DFT results

Crystal, Space group, Case, Method, Result
BaCo2P2O8, R-3, at 600 K, r²SCAN+U, median group velocity of heat-carrying phonons along the direction of highest thermal conductivity 2.2 km/s; median relaxation time of heat-carrying phonons along the highest-κ direction 2.2 ps
FeBAs2O6, C2/c, at 300 K, r²SCAN+U+rVV10, median group velocity of heat-carrying phonons along the direction of highest thermal conductivity 2.0 km/s; median relaxation time of heat-carrying phonons along the highest-κ direction 5.2 ps
CuMoO4, P-1, at 300 K, r2SCAN meta-GGA, "median v_g (heat carriers, lowest-κ direction) 1.5 km/s; median lifetime of phonons carrying heat along the worst-conducting direction 5.0 ps"
AsP3, Cm, at 300 K, r²SCAN+rVV10, median group velocity of heat-carrying phonons along the direction of highest thermal conductivity 2.6 km/s; median relaxation time of heat-carrying phonons along the highest-κ direction 20 ps
NdNaSe2, R-3m, at 300 K, r²SCAN+rVV10, "median v_g (heat carriers, lowest-κ direction) 1.1 km/s; median lifetime of phonons carrying heat along the worst-conducting direction 12 ps"
Fe2(SeO3)3 (ferric selenite), P63/m, at 600 K, r²SCAN+U, "median v_g (heat carriers, lowest-κ direction) 1.4 km/s; median lifetime of phonons carrying heat along the worst-conducting direction 9.4 ps"
CrB-type YGe, -, at 600 K, r2SCAN meta-GGA, "median v_g (heat carriers, lowest-κ direction) 2.1 km/s; median lifetime of phonons carrying heat along the worst-conducting direction 5.5 ps"
AlMnF5, C2/c, at 300 K, r²SCAN+U, "median v_g (heat carriers, lowest-κ direction) 2.0 km/s; median lifetime of phonons carrying heat along the worst-conducting direction 0.82 ps"
Ba2NiZrS5, Cmc21, at 600 K, r²SCAN+rVV10, median group velocity of heat-carrying phonons along the direction of highest thermal conductivity 1.7 km/s; median relaxation time of heat-carrying phonons along the highest-κ direction 3.0 ps
Tm(SeO3)Cl, Pnma, at 300 K, r2SCAN meta-GGA, "median v_g (heat carriers, lowest-κ direction) 1.4 km/s; median lifetime of phonons carrying heat along the worst-conducting direction 10 ps"
PbCrO4B, Pnma, at 600 K, r²SCAN+U, median group velocity of heat-carrying phonons along the direction of highest thermal conductivity 2.1 km/s; median relaxation time of heat-carrying phonons along the highest-κ direction 15 ps
CuDy2B8O16, P21/c, at 600 K, r2SCAN meta-GGA, median group velocity of heat-carrying phonons along the direction of highest thermal conductivity 2.4 km/s; median relaxation time of heat-carrying phonons along the highest-κ direction 0.88 ps
BaCoP2O8, R-3, at 300 K, r²SCAN+U, "median v_g (heat carriers, lowest-κ direction) 2.2 km/s; median lifetime of phonons carrying heat along the worst-conducting direction 18 ps"
BaTi4O9 (barium tetratitanate), Pmmn, at 300 K, r2SCAN meta-GGA, "median v_g (heat carriers, lowest-κ direction) 2.0 km/s; median lifetime of phonons carrying heat along the worst-conducting direction 1.7 ps"
TiIn3Y3S8, R-3m, at 300 K, r²SCAN+rVV10, "median v_g (heat carriers, lowest-κ direction) 0.91 km/s; median lifetime of phonons carrying heat along the worst-conducting direction 1.1 ps"
AlAuTe, C2/m, at 300 K, r²SCAN+rVV10, "median v_g (heat carriers, lowest-κ direction) 0.84 km/s; median lifetime of phonons carrying heat along the worst-conducting direction 27 ps"
VP2S6, P1, at 300 K, r²SCAN+rVV10, "median v_g (heat carriers, lowest-κ direction) 1.9 km/s; median lifetime of phonons carrying heat along the worst-conducting direction 29 ps"
ErSeI, Pmmn, at 600 K, r²SCAN+rVV10, median group velocity of heat-carrying phonons along the direction of highest thermal conductivity 1.3 km/s; median relaxation time of heat-carrying phonons along the highest-κ direction 5.3 ps
ZnCo4O8, C2/m, at 600 K, r²SCAN+U, "median v_g (heat carriers, lowest-κ direction) 3.0 km/s; median lifetime of phonons carrying heat along the worst-conducting direction 4.0 ps"
CuAsO4, C2/m, at 300 K, r²SCAN+rVV10, median group velocity of heat-carrying phonons along the direction of highest thermal conductivity 4.7 km/s; median relaxation time of heat-carrying phonons along the highest-κ direction 11 ps
TiGa4O8, C2/m, at 300 K, r2SCAN meta-GGA, median group velocity of heat-carrying phonons along the direction of highest thermal conductivity 3.0 km/s; median relaxation time of heat-carrying phonons along the highest-κ direction 5.6 ps
SnSeS, C2/m, at 300 K, r²SCAN+rVV10, "median v_g (heat carriers, lowest-κ direction) 1.3 km/s; median lifetime of phonons carrying heat along the worst-conducting direction 83 ps"
InYSe3, P3m1, at 300 K, r²SCAN+rVV10, "median v_g (heat carriers, lowest-κ direction) 1.1 km/s; median lifetime of phonons carrying heat along the worst-conducting direction 47 ps"
MnPSe4, C2/m, at 300 K, r²SCAN+rVV10, "median v_g (heat carriers, lowest-κ direction) 1.3 km/s; median lifetime of phonons carrying heat along the worst-conducting direction 58 ps"